PBEsol ΔSCF on r²SCAN+rVV10 geometries gives a Si atom (in SiH2; bonded to 2 H, and to O and Si of the surface) of reacted SiH2 (inserted into a surface Si-O bond) on amorphous SiO<sub>2</sub> with 4.1 OH groups/nm² (coverage 0.69 per nm²) (remark: its lab check passed, but had no case like this; one small patch, and a learned potential made the glass; the surface is metastable, as it has a lower form; other products may be lower) a core-level Si 2p3/2 binding energy (from the vacuum level of the adsorbate-free surface, calibrated to one measured line) of 107.00 eV and a core-level Si 2p3/2 binding-energy shift (relative to the substrate's own line) of -1.59 eV.

PBEsol ΔSCF on r²SCAN+rVV10 geometries gives a surface Si atom (bonded to 3 Si, and to Mg of the adsorbate; 0.1 Å above the adsorbate-free surface's top heavy atom) beside the adsorbed product of the step Si-H* + MgCp2 → Si-Mg(C5H5)* + CpH on hydrogen-passivated Si(100)-2×1 surface with a single H on every dimer atom (coverage 0.85 per nm²) (remark: its lab check passed, but had no case like this; the product may have lower forms) a core-level Si 2p3/2 binding energy (from the vacuum level of the adsorbate-free surface, calibrated to one measured line) of 103.78 eV and a core-level Si 2p3/2 binding-energy shift (relative to the substrate's own line) of -0.22 eV.

PBEsol ΔSCF on r²SCAN+rVV10 geometries predicts that a surface Si atom (bonded to 3 N, and to N of the adsorbate; 0.2 Å below the adsorbate-free surface's top heavy atom; one of 3 alike) beside intact adsorbed Hf(NMe2)4 on bare (0001)-oriented β-Si<sub>3</sub>N<sub>4</sub> surface (coverage 0.67 per nm²) (remark: its lab check passed, but had no case like this; the surface is metastable, as it has a lower form; partly dissociated, with a bond stretched by over 18%) has a core-level Si 2p3/2 binding energy (from the vacuum level of the adsorbate-free surface, calibrated to one measured line) of 106.97 eV and a core-level Si 2p3/2 binding-energy shift (relative to the substrate's own line) of 0.24 eV.

PBEsol ΔSCF on r²SCAN+rVV10 geometries predicts that a Si atom (bonded to 2 H and 2 I) of intact adsorbed SiH2I2 on Mo(110) surface with a 1/2 ML (2×1) oxygen overlayer in threefold sites (coverage 0.89 per nm²) (remark: its lab check passed, but had no case like this; at best metastable, as a reacted form is lower) has a core-level Si 2p3/2 binding energy (from the Fermi level, calibrated to one measured line) of 101.31 eV.

r²SCAN ΔSCF on r²SCAN+rVV10 geometries predicts that a Si atom (in Cl3Si; bonded to 3 Cl, and to O of the surface) of reacted SiCl4 (split into Cl3Si (on O) and Cl (with no bond to the surface)) on (10-10)-oriented AlN whose outermost Al atoms each carry one OH and whose outermost N atoms each carry one H (coverage 1.08 per nm²) (remark: its lab check passed, but had no case like this; the surface is metastable, as it has a lower form; other products may be lower) has a core-level Si 2p3/2 binding energy (from the vacuum level of the adsorbate-free surface, calibrated to one measured line) of 107.80 eV.

RPBE ΔSCF on r²SCAN+rVV10 geometries predicts that a Si atom (in C3H9Si; bonded to 3 C, and to O of the surface) of the adsorbed product of the step O-H* + SiMe3(NMe2) → O-SiMe3* + HNMe2 on (111) face of TiN with a full O adlayer, one-third H-capped, occupying the positions of the missing next N layer (coverage 1.08 per nm²) (remark: its lab check passed, but had no case like this; an idealized termination; the product may have lower forms; the hole is probably overscreened in this small cell) has a core-level Si 2p3/2 binding energy (from the Fermi level, calibrated to one measured line) of 101.17 eV.

PBEsol ΔSCF on r²SCAN+rVV10 geometries predicts that a Si atom (in Cl5Si2; bonded to 2 Cl and Si, and to Co of the surface) of reacted Si2Cl6 (split into Cl5Si2 (on Co) and Cl (on Co and Si)) on CoSi<sub>2</sub>(111) (bare, Si-Co-Si termination) (coverage 0.91 per nm²) (remark: its lab check passed, but had no case like this; other products may be lower) has a core-level Si 2p3/2 binding energy (from the Fermi level, calibrated to one measured line) of 100.73 eV and a core-level Si 2p3/2 binding-energy shift (relative to the substrate's own line) of 1.16 eV.

PBEsol ΔSCF on r²SCAN+rVV10 geometries predicts that a surface Si atom (bonded to Si and 2 Ge, and to Ru of the adsorbate; 0.2 Å above the adsorbate-free surface's top heavy atom) beside reacted (benzene)(1,3-cyclohexadiene)ruthenium (turned into C12H15Ru (with H from the slab, on Si)) on Si0.5Ge0.5(100)-(2×1), with one H on each dimer atom (coverage 0.82 per nm²) (remark: its lab check passed, but had no case like this; one random arrangement of the alloy; other products may be lower) has a core-level Si 2p3/2 binding energy (from the vacuum level of the adsorbate-free surface, calibrated to one measured line) of 104.22 eV and a core-level Si 2p3/2 binding-energy shift (relative to the substrate's own line) of 0.14 eV.

PBEsol ΔSCF on r²SCAN+rVV10 geometries gives a surface Si atom (bonded to 4 Ni and Si, and to O of the adsorbate; 0.1 Å below the adsorbate-free surface's top heavy atom) beside reacted Cr(CO)6 (split into C5CrO5 (on Ni and Si) and CO (on Ni)) on bare NiSi(010), in the setting Pnma, whose b is the shortest axis (coverage 0.89 per nm²) (remark: its lab check passed, but had no case like this; the thin slab distorts; the surface is metastable, as it has a lower form; other products may be lower) a core-level Si 2p3/2 binding energy (from the Fermi level, calibrated to one measured line) of 100.19 eV and a core-level Si 2p3/2 binding-energy shift (relative to the substrate's own line) of 0.42 eV.

PBEsol ΔSCF on r²SCAN+rVV10 geometries predicts that a Si atom (in SiH; bonded to H, and to 3 Ru of the surface) of the adsorbed product of the step SiH3(NiPr2) → SiH3* + NiPr2* on bare Ru(0001) (coverage 0.99 per nm²) (remark: its lab check passed, but had no case like this; the product may have lower forms) has a core-level Si 2p3/2 binding energy (from the Fermi level, calibrated to one measured line) of 99.88 eV.